At the DFT (PBEsol) level, PdAl (P213) (+1% biaxial strain in the (001) plane) (remark: without LO-TO splitting) shows a maximum zone-center phonon frequency (no LO-TO splitting) of 340 cm^-1.
At the DFT (PBEsol) level, Cs1 F6 Rb2 Rh1 (Fm-3m) (remark: without LO-TO splitting) shows a maximum zone-center phonon frequency (no LO-TO splitting) of 544 cm^-1.
At the DFT (r2SCAN) level, Ti2 V1 W3 (P4/mmm) (remark: without LO-TO splitting) shows a maximum zone-center phonon frequency (no LO-TO splitting) of 274 cm^-1.
According to PET-OMAD-S (machine-learned potential), Si3Se4 (C2/m) (remark: without LO-TO splitting) has a maximum zone-center phonon frequency (no LO-TO splitting) of 387 cm^-1.